[DFT (r2SCAN)] monoclinic Y₃Cu₄Si₂ (space group C2/m), neutral yttrium-site vacancy (site 1 of 2), 27-atom supercell, elemental reference states: ΔEf = 4.15 eV
[DFT-PBEsol] orthorhombic HfZr₂N (space group Immm), neutral hafnium-site vacancy, 36-atom supercell, elemental reference states: ΔEf = 3.83 eV
[SevenNet-0 (machine-learned potential)] YTiIr2Al (space group I-4m2), neutral Ir vacancy, 25-atom cell, from the pure elements: ΔEf = 2.15 eV
[DFT-PBEsol] monoclinic Ga₄Al₃As₇ (space group C2), neutral gallium-site vacancy (site 1 of 2), 28-atom supercell, elemental reference states: ΔEf = 3.48 eV
[PET-OMAD-S (machine-learned potential)] orthorhombic Ti₃AlB₄ (space group Pmmm), neutral boron-on-aluminum antisite defect, 32-atom supercell, elemental reference states: ΔEf = 1.78 eV
[DFT (r2SCAN)] monoclinic CaMg₅Se₆ (space group C2/m), neutral magnesium-site vacancy (site 2 of 3), 36-atom supercell, elemental reference states: ΔEf = 4.93 eV
[LAK] trigonal AcScTeO₆ (space group P312), neutral native scandium interstitial, 27-atom supercell, elemental reference states (remark: doubtful: it includes the strain energy of another functional's geometry): ΔEf = -1.51 eV
[DFT (r2SCAN)] monoclinic FrAsH (space group C2/m), neutral interstitial fluorine, 36-atom supercell, elemental reference states: ΔEf = -3.85 eV
[MACE-MPA-0 (machine-learned potential)] hexagonal PdAg₁₅ (space group P6̄m2), neutral native palladium interstitial, 32-atom supercell, Ag-rich conditions: ΔEf = 3.27 eV
[DFT (r2SCAN)] rhombohedral Ba₂LaRuO₆ (space group R3̄), neutral barium-site vacancy, 30-atom supercell, elemental reference states (remark: not the ground state): ΔEf = 7.94 eV
[r2SCAN+SOC] tetragonal Y₂AgGe₂ (space group P4/mbm), neutral interstitial nitrogen, 30-atom supercell, elemental reference states (remark: doubtful: it includes the strain energy of another functional's geometry): ΔEf = -1.35 eV
[DFT (LDA)] In3GaSe2S2 (space group Cm), neutral In vacancy (next to 1 Ga, 1 S and 2 Se), 24-atom cell, from the pure elements (remark: doubtful: it includes the strain energy of another functional's geometry): ΔEf = 2.99 eV
[DFT (LDA)] orthorhombic In₆AlSb₇ (space group Imm2), neutral indium-site vacancy (site 3 of 3), 28-atom supercell, elemental reference states (remark: doubtful: it includes the strain energy of another functional's geometry): ΔEf = 2.77 eV
[hybrid DFT (HSE06)] trigonal BaTlO₆I (space group P312), neutral native thallium interstitial, 27-atom supercell, elemental reference states: ΔEf = 2.06 eV
[DFT (LDA)] orthorhombic RbKAuSb (space group Ama2), neutral interstitial hydrogen, 32-atom supercell, elemental reference states (remark: doubtful: it includes the strain energy of another functional's geometry): ΔEf = 0.89 eV
[DFT (r2SCAN)] NbMo₂Se₆, neutral selenium-site vacancy (next to 3 Mo) in a sheet, 27-atom supercell, elemental reference states: ΔEf = 2.99 eV